Simulation summary

[r²SCAN+rVV10] chlorine-covered 2×1 silicon (001) surface, band of the Si-Cl stretch of Cl bonded to Si (one mode per cell) at the reacting site before the step H(g) + Cl* → HCl(g) (at a surface Si atom), cell area 2.4 nm²: mean bond distance of the stretching bonds = 2.057 Å, longitudinal Cartesian force constant between the bonded atoms = 14.9 eV/Å²
[r²SCAN on HSE06 geometries] InGaZnO4 in #10, point defect N(O), Ga and Zn ordered in rows, charge 0, spin 1/2, on the O site with 2 Ga and 2 Zn at a mean 2.03 Å, about Cs symmetry, nucleus: Ga with 4 O at 1.87 to 2.20 Å and 1 N at 1.92 Å, 1.92 Å from the atom with the most spin, mean of 2 alike (remark: the sign means little, as η is near 1): ⁶⁹Ga quadrupolar coupling constant C_Q = 19.1 MHz
[r²SCAN-D4//ωB97X-D3(BJ)] gas-phase ligand exchange Cu(dmap)2 + Si2H6 → CuH(dmap) + CH3N(CH3)CH2CH(CH3)OSiH2SiH3, dmap: 1-dimethylamino-2-propoxide (remark: not checked against measurements; the saddle lies below the separated products): ΔH‡(298 K) relative to separated reactants on the doublet surface = 12.4 kJ/mol
[rev-vdW-DF2] BH2OC(CF3)(CHC(CF3)(O))* → BHOC(CF3)(CHC(CF3)(O))* + H* on Ir(211) (remark: not checked against measurements; a bond is so stretched that an adsorbate may be little more than its pieces): reaction energy at infinite separation of the adsorbed species = -0.74 eV
[RPBE//rev-vdW-DF2] reaction CoO(Cp)* → CoO* + (Cp)* on Co(0001) (remark: this method puts whole depositions too far uphill): reaction energy at infinite separation of the adsorbed species = 0.97 eV
[binary-encounter-Bethe (BEB) theory on Hartree-Fock orbitals with an ωB97M-V threshold] gaseous PbH, name: lead monohydride (remark: not checked against measurements; too low, as an outer core shell is left out): σ_ion (total, electron impact, 8 eV) = 0.225 Å², σ_ion (total, electron impact, 10 eV) = 0.930 Å², σ_ion (total, electron impact, 12 eV) = 1.89 Å², σ_ion (total, electron impact, 15 eV) = 3.00 Å², σ_ion (total, electron impact, 20 eV) = 4.29 Å², σ_ion (total, electron impact, 30 eV) = 5.51 Å²
[r²SCAN+rVV10] bare NiAl(110) following fluorine adsorption, 8.7 × 10¹⁴ cm⁻² F added, reaction 1/2 F2(g) → F(surface), 0.92 nm² surface cell (remark: this method missed its lab check; a rebuilt layer, which a real surface needn't reach): mean energy change of the reaction on going from zero to this coverage = -4.36 eV, ΔE_r averaged over the coverage interval starting at 4.3 nm⁻² and ending at this coverage = -4.58 eV
[optB88-vdW//rev-vdW-DF2] the reaction Rh(MeCp)(chd)(g) + 33/2 H2(g) → Rh(s) + 12 CH4(g), chd: 1,3-cyclohexadiene (remark: this method missed its lab check, putting depositions too far uphill): electronic reaction energy ΔE_r = -13.10 eV, reaction free energy ΔG(T = 200 °C, p_i = 1 bar for each gas) = -8.27 eV, reaction free energy ΔG(T = 300 °C, p_i = 1 bar for each gas) = -7.77 eV, reaction free energy ΔG(T = 400 °C, p_i = 1 bar for each gas) = -7.21 eV
[PBE0-D3(BJ)//ωB97X-D3(BJ)] gaseous VI, name: vanadium monoiodide (remark: not checked against measurements; a ground state's spin is unsure; probably a little low, as the bonds to iodine come out too short): vertical detachment energy (VDE) of the anion = 1.10 eV
[r²SCAN molecular dynamics] chlorinated monoclinic HfO2(-111), with 2.3 terminal Cl and 6.9 bridging Cl per nm², recoil ejection of Cl from the surface, single trajectory, topmost Cl bonded to 1 surface Hf atom and given 5.187 eV of kinetic energy along the outward normal, 1.31 nm² supercell, T = 0 K (remark: the fragment may still share charge with the slab where its flight was stopped): peak pull-back force F_max(Cl) = 2.16 eV/Å, vertical rise Δz of Cl at maximum force = 0.60 Å, emission angle with respect to the normal at the moment the chlorine escapes the surface = 8 degrees, surface-parallel component of the Cl kinetic energy at escape = 0.03 eV, substrate kinetic energy as the chlorine atom escapes from the surface = 0.28 eV, maximum substrate atom displacement at the moment of Cl escape = 0.38 Å
[ωB97M-V/SMD//B3LYP-D4] aqueous Si–N bond cleavage in Si(NHSiH3)2(OH)-NHSiH3 (Si3N4 cluster model) by H2O with the assistance of NH3, 3 additional explicit waters, etchant concentration 1 mol/L, associative mechanism, alternative to the lowest-energy path located (remark: this method missed its lab check; ωB97M-V's Si-N barriers are far below those from measured etch rates): free energy of activation ΔG_act (25 °C, max. rise from reactants or any prior minimum) = 71.1 kJ/mol
[transition-state theory on r²SCAN+rVV10] hydroxylated m-ZrO2(-111) surface (4.5 bridging OH/nm²), reaction O-H* + MoCl5 → O-MoCl4* + HCl, lateral cell area 1.33 nm², under 10 Pa of gas (remark: this method missed its lab check on sticking probabilities; a lower path may exist; includes a rearrangement of the surface; with estimated vibrations): log10 of the net rate per site in s⁻¹ at 150 °C, ignoring competing reactions = -1.4, log10 of the net rate per site in s⁻¹ at 250 °C, ignoring competing reactions = 1.3, log10 of the net rate per site in s⁻¹ at 350 °C, ignoring competing reactions = 3.1, log10 of the net rate per site in s⁻¹ at 450 °C, ignoring competing reactions = 3.9